Computed values

hydroxylated (101) surface of α-cristobalite SiO$_2$, 4.9 OH nm⁻², all single silanols, reaction O-Hf(NEtMe)3* + H2 → O-HfH(NEtMe)2* + HNEtMe (co-reactant's ligand exchange; following O-H* + Hf(NEtMe)4 → O-Hf(NEtMe)3* + HNEtMe; the grafted Hf is bonded to one O and one OH of the surface), 1.63 nm² surface cell by HSE06-D3(BJ)//r2SCAN+rVV10 (remark: r2SCAN+rVV10 missed its lab check on barriers; a lower path may exist) -> activation energy from the adsorbed state 1.07 eV, E$_{TS}$ − E(separated reactants) 0.96 eV, ΔE‡_rev (adsorbed products) 0.72 eV, overall energy barrier including desorption (largest rise from any state to a later one) 1.07 eV
Si(100)-(2×1), with one H on each dimer atom, reaction Si-H* + SiHCl3 → Si-SiHCl2* + HCl (ligand exchange on a hydrogen-ended surface), 1.18 nm² cell by ωB97M-V//r2SCAN+rVV10 with a CCSD(T) cluster correction (remark: not checked against measurements) -> activation energy from the adsorbed state 2.14 eV, E$_{TS}$ − E(separated reactants) 1.79 eV, ΔE‡_rev (adsorbed products) 1.45 eV, overall energy barrier including desorption (largest rise from any state to a later one) 2.14 eV